## MoWSe₄ in P-6m2, substitutional fluorine on the selenium site, site 2i at 2/3 1/3 0.37
r²SCAN+rVV10 with HSE06 band edges results
full width at half maximum of the emission band at 300 K for electron capture at charge +1: 0.30 eV

## Ga₂CaSe₄ in Fddd, antisite gallium on the calcium sublattice, site 8a at 0.12 0.12 0.12
r²SCAN with HSE06 band edges results
no. of unpaired electrons for defect charge +1: 0.00
no. of unpaired electrons for defect charge 0: 1
no. of unpaired electrons for defect charge -1: 0.00

## (101)-oriented AgCsO surface in I4/mmm, terminated by half a plane of Cs over O, from the bulk band edges
r²SCAN+rVV10 results
ionisation energy: 2.8 eV

## Cu₁₀Te₄S₁₃ in Cm, tellurium vacancy, site 2a at 0.7 0 0.47, in the growth that favours it most
r²SCAN with HSE06 band edges results
remark: further charges may be stable
formation energy (E_F = E_g/2): 1.09 eV

## (011)-oriented C₁₀H₈CoN₆O₄S₂ surface in P-1, terminated by half a plane of S over half a plane of CN, half a plane of Co, half a plane of CN, half a plane of S and HO, from the bulk band edges
HSE06 results
ionisation energy: 6.2 eV

## (001)-oriented ZrBaO₃ surface in I4/mcm, terminated by ZrO₂ over BaO, from the bulk band edges
r2SCAN results
ionisation energy: 5.7 eV

## Cd₄SeS₃ in Pmn2₁, substitutional lithium on the cadmium site, site 2a at 0 0.16 0, in the growth that favours it most
r²SCAN+rVV10 with HSE06 band edges results
remark: further charges may be stable
formation energy (E_F = E_g/2): 0.44 eV

## BaCu4S3 in Cmcm, Mg on Cu's site, site 8f at 0 0.5 0.13, in the growth that favours it most
r²SCAN with HSE06 band edges results
remark: The perfect crystal gains by a distortion that a defect or a carrier set off in another calculation, so it is probably unstable at 0 K, and these numbers are for the undistorted form
formation energy at the VBM for charge state +1: 0.27 eV
formation energy at the VBM for charge state 0: 1.14 eV

## Al₂CuAgTe₄ in I-42m, substitutional silicon on the aluminum site
r²SCAN+rVV10 with HSE06 band edges results
donor level (+1/0) above E_v: 0.90 eV
donor level (+1/0) below E_c: 0.59 eV
acceptor level (0/-1) above E_v: 1.15 eV
acceptor level (0/-1) below E_c: 0.34 eV

## kesterite Cu2ZnSnSe4 in I-4, interstitial H
HSE06 results
remark: further charges may be stable
transition level (+1/-1) above E_v: 0.86 eV
transition level (+1/-1) below E_c: 0.13 eV

## Ag2In2Te3S in C2, In on Ag's site, in the growth that favours it most
r²SCAN+rVV10 with HSE06 band edges results
remark: further charges may be stable
formation energy at the VBM for charge state +2: -0.27 eV
formation energy at the VBM for charge state +1: 0.61 eV
formation energy at the VBM for charge state 0: 1.41 eV

## (011)-oriented MnK₂P₂S₆ surface in P2₁/c, terminated by KS₂ over K, from the bulk band edges
HSE06 results
ionisation energy: 5.6 eV

## TiMg₄N₄ in P-1, nitrogen self-interstitial
r²SCAN with HSE06 band edges results
remark: further charges may be stable
triple donor level (+3/+2) above E_v: 0.28 eV
triple donor level (+3/+2) below E_c: 2.50 eV
double donor level (+2/+1) above E_v: 0.91 eV
double donor level (+2/+1) below E_c: 1.88 eV
donor level (+1/0) above E_v: 1.12 eV
donor level (+1/0) below E_c: 1.67 eV

## Sr₃GeO in Pnma, strontium vacancy, site 4c at 0.01 0.25 0.06, in the growth that favours it most
r²SCAN+rVV10 with HSE06 band edges results
remark: From another starting structure this defect rearranged the whole cell, so a lower form exists, its energies are upper limits, and its levels may be wrong
formation energy (E_F = E_g/2): 0.99 eV

## SnB4S7 in Pmn21, (100) surface, ending in BS2 over S, from the bulk band edges
HSE06 results
ionisation energy: 6.2 eV

## Er in P63/mmc, (10-10) surface, ending in Er over Er
r2SCAN results
remark: 4f moments left out
sphere-integrated magnetic moment of the topmost erbium atoms: 0.23 Bohr magnetons

## (110)-oriented AuMnSb surface in F-43m, terminated by AuMnSb over AuMnSb
r2SCAN results
surface energy per unit area: 0.7 J/m^2

## Al₄SbAs₃ in P-43m, antisite arsenic on the aluminum sublattice
r²SCAN+rVV10 with HSE06 band edges results
zero-phonon line (ZPL) for hole capture at q = 0: 0.81 eV
reorganization energy for hole capture by the q = 0 defect: 0.14 eV
avg. phonon energy (h⁺ capture at q = 0): 31 meV
lower bound on the HR factor for hole capture at charge 0: 4.5
ΔE_b (classical, nonradiative hole capture, q = 0): 0.81 eV
free-to-bound emission peak (radiative hole capture, initial q = 0): 0.67 eV

## La₂GeAt₂ in P-3m1
r²SCAN+rVV10 results
exfoliation energy: 13.7 meV/Å²
per-atom exfoliation energy: 48 meV atom⁻¹
interlayer binding energy for an energetically more favourable stacking: 14.2 meV/Å²

## (101)-oriented Mn₂HoGe₂ surface in I4/mmm, terminated by Ge over Mn
r2SCAN results
work function: 4.7 eV

## (101)-oriented SnCaBa surface in Pnma, terminated by BaSn over Ba
r2SCAN results
surface energy per unit area: 0.6 J/m^2

## orthorhombic Bi₂SiO₅ in Cmc2₁, oxygen vacancy, site 8b at 0.25 0.49 0.22
r²SCAN with HSE06 band edges results
remark: further charges may be stable
emission bandwidth at 300 K for hole capture by a center of charge 0: 0.58 eV

## Nb₂TaC₃ in C2/m
r2SCAN results
formation energy: -0.7 eV/atom

## (105)-oriented Sn₃Ba₄O₁₀ surface in I4/mmm, terminated by half a plane of Ba₂O over O
r2SCAN results
work function: 4.4 eV

## (021)-oriented Ca₃SiN₃F surface in C2/c, terminated by half a plane of Ca₂N₂ over Ca, from the bulk band edges
HSE06 results
electron affinity χ: -0.2 eV

## (001)-oriented β-MoMgO₄ surface, terminated by 2 O over Mg (out of MgO) and 2 O, from the bulk band edges
r2SCAN results
ionisation energy: 7.9 eV

## MgCdTe2 in Pmc21, interstitial Cd
r²SCAN+rVV10 with HSE06 band edges results
remark: further charges may be stable
zero-phonon line (ZPL) for hole capture at q = 0: 1.39 eV
reorganization energy for hole capture by the q = 0 defect: 0.25 eV
avg. phonon energy (h⁺ capture at q = 0): 21 meV
lower bound on the HR factor for hole capture at charge 0: 12.1
ΔE_b (classical, nonradiative hole capture, q = 0): 1.29 eV
free-to-bound emission peak (radiative hole capture, initial q = 0): 1.14 eV

## BaGe2O5 in Cmce, La on Ba's site
HSE06 results
donor level (+1/0) above E_v: 3.88 eV
donor level (+1/0) below E_c: 0.02 eV

## (10-14)-oriented ZnMgTe₂ surface in R3m, terminated by half a plane of MgZn over Te
r²SCAN+rVV10 results
average surface energy: 0.55 J/m^2
height of occupied surface states above the valence-band maximum (VBM): 0.50 eV
mean direction-averaged surface stress (tensile positive): -0.3 N/m

## Hf₂ON₂ in P1, substitutional sulfur on the nitrogen site, site 1a at 0.98 0.2 0.92
HSE06 results
donor level (+1/0) above E_v: 3.15 eV
donor level (+1/0) below E_c: 0.01 eV

## Ni3Sn-type La3Al in P63/mmc, Al and La on each other's sites, charge: 0
r2SCAN results
formation energy of a close antisite pair: 1.14 eV

## (100)-oriented MoNb₃O₈ surface in Cm, terminated by O over Nb
r2SCAN results
work function: 3.8 eV